Calculated properties

Within LAK on r2SCAN geometries, an O atom (bonded to 3 Ga; 2.68 Å from the defect) at an O vacancy (charge +2; the missing O was bonded to 3 Ga; nearest metals Ga at 1.8 Å, Ga at 1.9 Å, Ga at 3.3 Å, Ga at 3.5 Å and Ga at 3.6 Å) in amorphous In-Ga oxide (In:Ga = 1:5) (remark: such values missed their lab check; a learned potential made the glass; includes a lasting rearrangement of the glass) is found to have a C_Q (e²qQ/h) of ¹⁷O of 5.74 MHz. the second transition state in the aqueous cleavage of the Si-O bond of Si(OH)2-O in the ring Si(OH)2O(SiH2O) (a cluster model of strained SiO2) by two HF (3 further explicit waters, etchant at 1 mol/L, its parts already together, associative path; at this point: Si-O breaks and 3 H transfers) was studied in ωB97M-V/SMD//B3LYP-D4, where its Wiberg index of the scissile Si–O bond to the leaving group equals 0.37, its IAO charge on the central Si atom equals 1.93 e and its IAO charge on the leaving O equals -0.95 e. the SiH(OH)2-GeH3 + H2SO5 reaction in water (Si–Ge bond oxidation, cluster model of SiGe) (nonconcerted oxidation, 3 additional explicit H₂O, 1 M preformed etchant complex) was studied in ωB97M-V/SMD//B3LYP-D4 (remark: this method missed its lab check; the change with temperature is unreliable; ωB97M-V's barriers for Ge and SiGe are far above those from measured etch rates), where its Gibbs energy of activation at 80 °C taken as the largest increase from the reactants or any preceding minimum equals 89.3 kJ mol⁻¹, its log10(k_Eyring/s⁻¹) per bond at 80 °C with 1 mol/L pre-associated etchant equals -0.3, its Gibbs energy of activation at 130 °C taken as the largest increase from the reactants or any preceding minimum equals 98.1 kJ mol⁻¹ and its log10(k_Eyring/s⁻¹) per bond at 130 °C with 1 mol/L pre-associated etchant equals 0.2. Within r2SCAN-D4/SMD//B3LYP-D4, In–O bond cleavage in In(OH)2(H2O)-OIn(OH)2(H2O) (a cluster model of In2O3) by H2PO4⁻ in aqueous solution (3 additional explicit water molecules, 1 M etchant, pathway in which the metal first binds the incoming group) (remark: this method missed its lab check; includes the metal's uptake of water; the metal may hold too few waters; forms with a further bridge, which can be much lower, were left out) is found to have a Gibbs free energy of the reactant complex relative to the separated reactants at 25 °C of -82.8 kJ mol⁻¹, a Gibbs energy of activation for TS1 measured from the separated reactants (In-O formation and H transfer, 25 °C) of -69.9 kJ mol⁻¹, a Gibbs free energy of the intermediate (bond intact, new non-water ligand on the metal) relative to the separated reactants at 25 °C of -112.9 kJ mol⁻¹, a Gibbs free energy of TS2 (In–O bond cleavage) relative to the separated reactants at 25 °C of -70.4 kJ mol⁻¹ and a ΔG(separated reactants → product complex) at 25 °C of -80.3 kJ mol⁻¹. GaP (F-43m) at a substitutional O doping level of 7.7×10²⁰ cm⁻³ (P-site dopant fraction x = 3.12%) (ordered neutral dopants, r2SCAN lattice parameters of the pristine host, site symmetry -43m) was studied in r2SCAN (remark: not checked against measurements), where its mean radius R_1 of the first coordination shell of O equals 2.150 Å, its O off-centering distance equals 0.00 Å and its avg. NN bond length of the replaced host atom (undoped) equals 2.361 Å. an additional O atom in a-W50Si20N30 (before zero-point correction, for one supercell, atom in its lowest-energy position 1.94 Å, 1.96 Å and 2.01 Å from three nearby W atoms) was studied in PBEsol on rescaled r2SCAN geometries (remark: not checked against measurements; a learned potential made the glass), where its solution energy per atom at the energetically most favourable site, relative to spin-triplet O2(g) equals -3.01 eV. Within TASK, interstitial O near the interface of SiO2 on the polar faces of GaN (0.2 Å into the GaN from interface 1, the Ga face, (0001), of GaN against SiO2, bonded to 4 Ga at charge +2, bonded to 3 Ga at charge -2) (remark: one site in one model; not converged with the cell's size; its depth differs with its charge; the same calculation in HSE06 missed its lab check) is found to have an effective electron correlation energy, U_eff, of the defect in charge state -1 of 1.09 eV. Within r2SCAN with HSE06 band edges + a polaron self-interaction correction, a Gd dopant on a Sc site in ScAl7N8 [Cm, No. 8] (ordered alloy, under the most favorable growth conditions for the defect, Δμ_Gd = -2.62 eV and Δμ_Sc = -3.33 eV relative to the elemental phases) (remark: the host itself is unstable; the chemical potentials are unsure; the guest's 4f shell is frozen; not checked against measurements) is found to have a formation energy at the VBM for charge state +1 of 0.39 eV. Within PBEsol ΔSCF on r2SCAN geometries, the Cd-H pair (Cd_{Ga}–H_{i}) in hexagonal GaN (charge 0, atom: N with 3 Ga at 1.90 to 1.91 Å and 1 Cd at 2.16 Å, 2.2 Å from the defect) (remark: such values missed their lab check) is found to have a N 1s core-level shift relative to the perfect crystal of -0.49 eV. Within optB88-vdW//rev-vdW-DF2, the reaction Al(CH3CH(CH2)CH3)2(Cp)* → Al(CH3CH(CH2)CH3)(Cp)* + CH3CH(CH2)CH3* on Al-terminated RuAl(100) (remark: the same calculation in rev-vdW-DF2 missed its lab check; an adsorbate's ring lies on the surface, and has nearly left its metal) is found to have a forward activation barrier from the adsorbed reactant of 0.72 eV. Within HSE06 ΔSCF on r2SCAN+rVV10 geometries, a Cl atom (bonded to 2 In of the surface) of reacted HfCl4 (split into Cl3Hf (on In and O) and Cl (on In)) on bare bixbyite In2O3(111) (coverage 0.56 per nm²) (remark: not checked against measurements; other products may be lower) is found to have a Cl 2p3/2 core-electron binding energy shift (ΔCEBE) relative to Cl bound to Hf in an isolated HfCl4 molecule of -2.87 eV. A C atom (in C12H29N3Ta; bonded to 3 H and C; one of 7 alike) of the adsorbed product of the step N-H* + Ta(NtBu)(NEt2)3 → N-Ta(NtBu)(NEt2)2* + HNEt2 on β-Si3N4(0001) slab terminated by 6.0 NH2 and 6.0 NH per square nanometer of surface (surface coverage 0.67 nm⁻²) was studied in PBEsol ΔSCF on r2SCAN+rVV10 geometries (remark: not checked against measurements; the product may have lower forms), where its core-level C 1s binding-energy shift (relative to C bonded to 3 H and C in gaseous Ta(NtBu)(NEt2)3, C-C 1.53 Å) equals -0.75 eV. Ga(CH3)3/TaC(100) (clean surface) (adsorbed as the whole molecule, 0.78 per square nanometre) was studied in r2SCAN+rVV10, where its deformation energy of the surface equals 0.22 eV, its E_def(adsorbate) equals 0.93 eV, its interaction energy of the strained adsorbate and surface in the distortion/interaction analysis equals -2.81 eV and its non-local van der Waals contribution to the adsorption energy equals -0.56 eV. A gain peak (mostly the antisymmetric deformation of CH3 bonded to N; the higher in wavenumber of 2 such) in the infrared difference spectrum (after less before, reacting groups only, field normal to the surface, 20 cm-1 line width) of the step SiMe2(NMe2)2 → SiMe2(NMe2)* + NMe2* on bare α-Al2O3(0001) slab (1.4 nm² surface cell) was studied in r2SCAN+rVV10 (remark: not checked against measurements; other bonds also changed, which the equation doesn't show; the product may have lower forms), where its gain in integrated IR intensity per cell, taken as that of one line of matching height equals 18 km/mol. a ferroelectric Pca2_1 Hf0.5Zr0.5O2(111) film sandwiched between Ru(0001) electrodes under short-circuit conditions (6 cation planes thick, ordered alloy, hcp Ru strained to fit the film, abrupt single-domain model, polarization counted from cubic fluorite, with Mo in place of all the outermost cations and 1 O added for each outermost cation at its top interface) was studied in PBEsol on r2SCAN+rVV10 geometries (remark: not checked against measurements), where its ΔE (P_up state minus P_down state) equals -0.64 J/m2. Within r2SCAN molecular dynamics, one impact of a neutral 15 eV Ar atom on MgO(100) surface without adsorbates (incident along the normal, on a line that passes 1.09 Å from O at the top and 1.11 Å from Mg at the top, slab at 0 K, at the moment of the greatest force on the projectile) (remark: the total energy wasn't well conserved; one trajectory, not a mean) is found to have a projectile KE of 4.49 eV. Within HSE06 on r2SCAN+rVV10 geometries, polar orthorhombic (Pca21) ZrO2 with La on 6.25% of the cation sites and compensating vacancies on 1.56% of the O sites (clamped to the polar phase's (001) plane at -2% biaxial strain, in its own lowest orientation, one quasi-random Zr30La2O63 cell) (remark: not checked against measurements) is found to have an energy above the polar Pca2_1 film of -21.2 meV per formula unit. The Au-Ga pair (Au_{Si}–Ga_{Si}) in Si-I (charge -1, spin 1/2, about Cs symmetry, nucleus: Ga with 3 Si at 2.39 Å and 1 Au at 2.65 Å, part of the defect, 3.89 Å from the atom with the most spin) was studied in r2SCAN on HSE06 geometries (remark: the isotropic part lacks core polarization; in a test radical the isotropic part was over 25% off the all-electron value), where its isotropic hyperfine parameter a(⁶⁹Ga) equals -19.8 MHz and its dipolar hyperfine coupling T(⁶⁹Ga) (A∥ = A_iso + 2T) equals -3.31 MHz. Within RPBE, the •Si≡O3 defect near the interface of SiO2 on Si-strained Si0.75Ge0.25(110) (4.3 Å into the amorphous SiO2 from interface 2, total charge 0, reaction: Si• + H2S → Si-SH + H) (remark: one path at one site in one model; the bonds that change differ from those named; an end point may not be fully relaxed; may include a change elsewhere in the stack; only one step of a longer route, starting from an intermediate; not checked against measurements) is found to have an activation energy of the reverse reaction of 0.18 eV. an As atom with a dangling bond and two back bonds to Ga near the boundary between Al2O3 and As-terminated (001) GaAs (0.7 Å into the GaAs from interface 1, the upper As-terminated (001) face of GaAs against Al2O3, total charge 0, reaction: As-H + H′2 → As-H′ + HH′) was studied in RPBE (remark: one path at one site in one model; an end point may not be fully relaxed; more than one step, with one saddle converged; not checked against measurements), where its E_TS − [E(neutral passivated site) + E(H2, gas)] equals 1.53 eV. Within HSE06 on r2SCAN geometries, an O atom (bonded to 1 In and 3 Zn; 3.36 Å from the defect) at an O vacancy (charge 0; the missing O was bonded to 2 In, 1 Ga and 1 Zn; nearest metals In at 1.7 Å, In at 1.9 Å, Zn at 2.6 Å, Ga at 3.2 Å and Ga at 3.3 Å) in In-Ga-Zn oxide (amorphous, 5:1:3 metal atomic ratio) (remark: such values missed their lab check; a learned potential made the glass) is found to have a C_Q (e²qQ/h) of ¹⁷O of 2.82 MHz. The etch step (*Ge)(*Si)(*SiH)Ge(OH) + H2O(g) + H2O(g) → (*Ge)(*SiH)Ge(OH)2 + *SiH + H2O(g) (H2O breaking the Ge-Si back bond, with a second H2O as the proton's relay) on H/Si0.5Ge0.5(100)-(2×1) at a coverage of one H on each dimer atom (Ge site, starting neighbours O 1.81 Å, Si 2.40 Å, Si 2.48 Å, Ge 2.45 Å, the 2.40 Å bond breaks, 1.22 nm² surface cell) was studied in r2SCAN+rVV10 (remark: this method missed its lab check on barriers; one random arrangement of the alloy), where its E_a (from the adsorbed state) equals 2.03 eV, its saddle-point energy relative to the separated-reactant asymptote equals 1.00 eV and its E(TS) − E(adsorbed products) equals 1.25 eV. inward F transport at the C54-TiSi2(131) surface terminated by both Si and Ti (axes a < b < c, the most weakly bound atom of an adsorbed layer of 9.5 F atoms/nm² (7 per cell), with the others left on the surface, from its most stable site on the surface to that up to 2.15 Å deep) was studied in RPBE + harmonic transition-state theory on rescaled rev-vdW-DF2 geometries and vibrations (remark: not checked against measurements; metastable, as a structure with a displaced host atom lies lower; rough, as the saddle is mainly a motion of other atoms; the saddle leads to a state with another adatom moved), where its lg(k/s⁻¹) at 200 °C equals -23.0, its lg(k/s⁻¹) at 300 °C equals -16.8 and its lg(k/s⁻¹) at 400 °C equals -12.5. Within LAK on r2SCAN geometries, a Zn atom (bonded to 4 O; 3.48 Å from the defect) at interstitial H (charge -1; as H on metal; nearest metals Zn at 1.6 Å, Zn at 1.7 Å, Zn at 2.9 Å, Zn at 3.1 Å and Zn at 3.2 Å) in In-Ga-Zn oxide (amorphous, 1:3:6 metal atomic ratio) (remark: such values missed their lab check; a learned potential made the glass; usually not the lowest form at this charge; includes a lasting rearrangement of the glass) is found to have a ⁶⁷Zn NQCC (C_Q) of 12.2 MHz.